DFT results

We ran harmonic transition-state theory on rev-vdW-DF2 on the reaction Co(iPr-dad)* → Co* + iPr-dad* on Co/Si-terminated CoSi2(110) (iPr-dad: 1,4-diisopropyl-1,4-diazabutadiene) (remark: this method missed its lab check on barriers; no saddle was found on the path) and found that its lg(k_fwd/s⁻¹) at 200 °C is 8.2, its lg(k_fwd/s⁻¹) at 300 °C is 9.2, its lg(k_fwd/s⁻¹) at 400 °C is 9.9 and its log10(k_rev/s⁻¹) at 300 °C, per site at unit coverages is 6.6.
When an In atom (bonded to 6 O; 3.96 Å from the defect) at an O vacancy holding one H (charge +1; as H on metal; the missing O was bonded to 2 In and 2 Zn; nearest metals Zn at 1.9 Å, In at 2.3 Å, Zn at 2.6 Å, In at 2.7 Å and Zn at 3.1 Å) in amorphous In-Zn-O with In:Zn = 1:2 is calculated with HSE06 on r2SCAN geometries (remark: such values missed their lab check, which had only other elements; a learned potential made the glass), the C_Q(¹¹⁵In) is -170 MHz.
When one impact of a neutral 50 eV Ar atom on (0001) face of α-quartz SiO2 bearing 9.7 geminal Si–OH per nm², after 2.8 HF per nm² were added (incident along the normal, on a line that passes 1.49 Å from H 2.4 Å above the top and 1.65 Å from O 1.6 Å above the top, slab at 0 K) is calculated with r2SCAN molecular dynamics (remark: not checked against measurements; a longer run might end differently; one trajectory, not a mean), the relaxed depth of the Ar that stays, relative to the highest host atom, positive downward is -1.8 angstrom, the distance from the Ar that stays to the nearest H atom (after relaxing) is 2.99 Å, the N_broken, slab bonds still broken between remaining atoms after relaxing is 3 and the newly formed bond count in the slab among the atoms that remain, after relaxation is 3.
When an Al-on-Hf substitution adjacent to Cu at an interstitial site in monoclinic hafnium(IV) oxide (P2_1/c, #14) (charge +1, spin 1/2, about C1 symmetry, nucleus: Cu with 5 O at 1.90 to 2.30 Å, 1 Al at 2.49 Å and 1 Hf at 2.69 Å, part of the defect and with the most spin) is calculated with PBEsol on HSE06 geometries (remark: transition-metal guests' couplings missed their lab check; the orbital term is left out, and may be large), the axial hyperfine parameter b of copper-63 (A∥ = a_iso + 2b) is -208 MHz.
When In on Ga's site next to Zn on Ga's site in wurtzite GaN (P63mc) (charge 0, spin 1/2, about Cs symmetry, nucleus: Ga with 4 N at 1.93 to 1.96 Å, 1.95 Å from the atom with the most spin, mean of 2 alike) is calculated with HSE06 (remark: the isotropic part lacks core polarization), the isotropic hyperfine parameter a(⁶⁹Ga) is -83.3 MHz and the axial hyperfine coupling constant b of ⁶⁹Ga (with A∥ = a + 2b) is 2.23 MHz.
We ran PBEsol on interstitial O next to a vacancy of Al in Cu3Al (Pmmn) (with the a axis shorter than b) (remark: not checked against measurements; a lower pair with a displaced host atom isn't counted; only metastable, as the same atoms are lower as a pair) and found that its ΔEf relative to the most stable O site (Cu-rich limit set by E_f = 0 for a native defect) is 0.89 eV, its ΔEf relative to the most stable O site (Al-rich limit set by E_f = 0 for a native defect) is 1.53 eV and its formation energy above that of the most favorable O site, for chemical potentials at the middle of their allowed range is 1.18 eV.
We ran rev-vdW-DF2 on a bilayer of H-WSeTe (Se-W-Te from the bottom) on H-WSeTe (Te-W-Se from the bottom) in AbA CbC stacking (site order: bottom to top, uppercase = anion) (remark: not checked against measurements) and found that its interlayer shear mode frequency in the rigid-layer approximation is 12.3 cm⁻¹ and its LB mode frequency (rigid-layer approximation) is 22.6 cm⁻¹.
When a bilayer of ZrSSe (S-Zr-Se from the bottom) on ZrSSe (Se-Zr-S from the bottom) in AcB BaC stacking (sites lettered from the bottom, anions in capitals) is calculated with LDA (remark: not checked against measurements), the E − E(AcB CbA) is 26.96 meV per unit cell and the spacing of the atomic planes bounding the van der Waals gap is 3.299 angstrom.
We ran r2SCAN-D4//ωB97X-D3(BJ) on the complex of WO2(CH3)Cl with Ga(CH3)2Cl formed when WO2Cl2 and Ga(CH3)3 exchange ligands in the gas phase (S = 0) (remark: not checked against measurements) and found that its relative enthalpy at 298 K (vs. separated reactants) is -115.5 kJ/mol.
When an O-vacancy center near the dielectric/semiconductor interface of HfO2/SiO2/s-Si0.75Ge0.25(001) (strained to Si) (0.7 Å into the amorphous SiO2 from interface 1, the upper (001) face of Si0.75Ge0.25 against SiO2, total charge 0, reaction: Si-Si + HF → Si-F + H-Si) is calculated with HSE06 (remark: one path at one site in one model; not checked against measurements), the Ea (forward) is 1.25 eV.
When a Fe-on-Ga substitution adjacent to a Li-on-Ga substitution in monoclinic gallium sesquioxide (charge -2, spin 5/2, on the Ga site with 6 O at a mean 2.00 Å and the Ga site with 6 O at a mean 2.00 Å, about C1 symmetry, nucleus: O with 1 Ga at 1.79 Å, 1 Fe at 1.86 Å and 1 Li at 2.06 Å, 1.86 Å from the atom with the most spin) is calculated with DD-PBE0 on HSE06 geometries, the ¹⁷O isotropic hyperfine coupling constant is -15.5 MHz, the anisotropic part b of the ¹⁷O hyperfine interaction (A∥ = a_iso + 2b) is -2.17 MHz, the eQV_zz/h at the ¹⁷O nucleus is -4.14 MHz and the ∫(ρ↑ − ρ↓) dV over the atom's Voronoi cell is 0.220 electrons.
We ran r²SCAN on a Zn atom (bonded to 3 O and 1 H; to 4 O without the defect; 1.73 Å from the defect) at an O vacancy holding two H (charge 0; as two H on metals; the missing O was bonded to 2 Ga and 1 Zn; nearest metals Ga at 1.7 Å, Ga at 1.9 Å, Zn at 2.0 Å, Ga at 3.0 Å and Ga at 3.2 Å) in amorphous Ga-Zn-O with Ga:Zn = 5:1 (remark: such values missed their lab check; a learned potential made the glass) and found that its electric quadrupole interaction constant C_Q(⁶⁷Zn) is 24.4 MHz and its ηQ is 0.59.
We ran harmonic transition-state theory on optB88-vdW//rev-vdW-DF2 on H loss from SiHCl3* to form SiCl3* and H* on the Si-terminated (111) facet of C54-type TiSi2 already bearing 8.8 Br adatoms per nm² (in-plane cell area 1.36 nm²) (remark: the same calculation in rev-vdW-DF2 missed its lab check on clean surfaces' barriers; the surface itself rearranges; the layer has a lower arrangement that the search missed; the search may have missed a lower arrangement of the layer; may include a further rebuilding of the surface; the layer is metastable; may be too fast, as any rise to the separated fragments isn't counted) and found that its lg(k_fwd/s⁻¹) at 200 °C is -3.9, its lg(k_fwd/s⁻¹) at 300 °C is -0.9 and its lg(k_fwd/s⁻¹) at 400 °C is 1.2.
We ran LC-ωPBE-D3(BJ)/SMD//B3LYP-D4 on aqueous Ge-Si scission with NH2O⁻ as the etching species (Ge(OH)3-SiH3 cluster for SiGe) (3 additional explicit H₂O, etchant at 1 mol L⁻¹, associative reaction path) (remark: this method missed its lab check; B3LYP-D4 and ωB97M-V disagree, so the saddle may be misplaced; ωB97M-V's barriers for Ge and SiGe are far above those from measured etch rates) and found that its overall free-energy barrier ΔG‡ (25 °C, largest climb from the reactants or any earlier minimum) is 116.7 kJ/mol and its log10 of the Eyring rate constant per bond (s⁻¹) at 25 °C and 1 M etchant is -7.6.
When the reaction AlH2(CH3)* → AlH(CH3)* + H* on Al-terminated Ni2Al3(10-11) is calculated with rev-vdW-DF2, the Al–H distance in the transition state, breaking bond is 3.10 angstrom, the ν‡ (magnitude of the imaginary frequency, fixed slab) is 356 cm⁻¹, the Q_ads^TS (Bader, net) is -1.16 e and the ZPE correction to the forward barrier is -0.05 eV.
When an In atom (bonded to 5 O and 1 H; to 6 O without the defect; 1.89 Å from the defect) at interstitial H (charge -1; as H on metal; nearest metals Zn at 1.7 Å, In at 1.9 Å, Zn at 2.6 Å, In at 3.2 Å and In at 3.3 Å) in a-InGaZnO (In:Ga:Zn = 5:1:3) is calculated with LAK on r2SCAN geometries (remark: such values missed their lab check, which had only other elements; a learned potential made the glass; usually not the lowest form at this charge; includes a lasting rearrangement of the glass), the C_Q(¹¹⁵In) is 178 MHz.
When Bi on La's site in hexagonal La2O3 (P-3m1) (charge +1, spin 1/2, about C3v symmetry, nucleus: O with 1 Bi at 2.14 Å and 3 La at 2.48 to 2.61 Å, with the most spin, mean of 3 alike) is calculated with HSE06 (remark: this charge is never the stable one), the ¹⁷O isotropic hyperfine coupling constant is -32.9 MHz, the anisotropic part b of the ¹⁷O hyperfine interaction (A∥ = a_iso + 2b) is -31.9 MHz, the eQV_zz/h at the ¹⁷O nucleus is -6.24 MHz, the quadrupolar asymmetry parameter ηQ is 0.00, the ∫(ρ↑ − ρ↓) dV over the atom's Voronoi cell is 0.194 electrons and the local s-channel spin population (PAW-sphere projection) is 0.005 electrons.
We ran transition-state theory on r2SCAN+rVV10 with PBEsol's prefactor on a niobium adatom on rhodium (110) (remark: this method missed its lab check on barriers; the adatom is metastable, as it's lower once it enters or rearranges the surface; the slab's magnetism may be an artefact) and found that its single-path hopping rate in the most favourable direction at 25 °C is 8.1e+07 s⁻¹, its single-path hopping rate in the most favourable direction at 100 °C is 6e+08 s⁻¹, its single-path hopping rate in the most favourable direction at 250 °C is 5.9e+09 s⁻¹ and its single-path hopping rate in the most favourable direction at 400 °C is 2.1e+10 s⁻¹.
When lone zirconium adatom on suspended monolayer 1H-MoTe2 with one oxygen dopant replacing an Te atom of the upper face is calculated with rev-vdW-DF2 on r2SCAN+rVV10 geometries (remark: not checked against measurements; a trap on the path costs more to leave; from below, a trap on the path costs more to leave; assumes that the spin changes freely), the activation energy for passing through the sheet from above, starting from the landing site is 2.13 eV and the out-of-plane diffusion barrier across the sheet from the bottom side, from the landing site is 0.08 eV.
When the reaction Zr(NMe2)3* + F* + Ga(NMe2)3(g) → Zr(NMe2)4* + GaF(NMe2)2(g) at a top Zr atom (originally bonded to 6 F; already out on the surface, 6.4 Å from its lattice site) on fluorinated monoclinic ZrO2(-111), with 18.0 F per nm² (in a rebuilt form of the surface, 1.33 nm² cell) is calculated with rev-vdW-DF2//r2SCAN+rVV10 (remark: not checked against measurements; includes a rearrangement of the surface; the surface has many rebuilt forms, and lower ones may exist; the surface is metastable, as it has a lower form), the ΔE of ligand uptake is 0.26 eV.
We ran PBE0-D3(BJ)//ωB97X-D3(BJ) on the gas-phase dissociation Hf(GeH3)(NMe2)3 → Hf(NMe2)3 + GeH3 (remark: not checked against measurements) and found that its energy required to break the bond at T = 0 K is 3.12 eV.
We ran PBEsol on r2SCAN geometries on Zn dissolved in Ta2N (tantalum heminitride) (P-31m, #162) (chemical potentials bounded by the elemental phases or spontaneous vacancy formation, competing compounds not considered) (remark: the same calculation in r2SCAN missed its lab check) and found that its Q (V_Ta mechanism, equilibrium, Ta-rich, from the most stable site) is 6.18 eV and its activation energy for Ta-vacancy-mediated diffusion at equilibrium under N-rich conditions, referenced to the most stable site is 4.60 eV.
We ran r2SCAN+rVV10 with PBEsol's Born charges and ε∞ on perovskite BaTiO3:In,F (1 In_Ti + 1 F_O per 8 f.u.) (most favorable arrangement found, cell and ions relaxed, space group P1, pseudo-cubic axes with a ≤ b ≤ c, monodomain fixed-strain response at 0 K) (remark: this method missed its lab check; the cell is polar, so this may be a frozen ferroelectric's response) and found that its lowest principal static dielectric constant is 25.1, its median eigenvalue of the static permittivity tensor εs is 34.3 and its largest principal static dielectric constant is 45.0.
When the aqueous-phase Si–O bond cleavage of Si(NH2)(OH)2–OSiH3 (silicon oxynitride cluster) by OH⁻ in the presence of N(CH3)4⁺ (3 more waters included explicitly, 1 mol dm⁻³ etchant with its components already associated, proceeds associatively) is calculated with LC-ωPBE-D3(BJ)/SMD//B3LYP-D4 (remark: this method missed its lab check), the overall free-energy barrier ΔG‡ (25 °C, largest climb from the reactants or any earlier minimum) is 54.2 kJ/mol and the log10 k (Eyring, per bond, k in s⁻¹, 25 °C, 1 M preassociated etchant) is 3.3.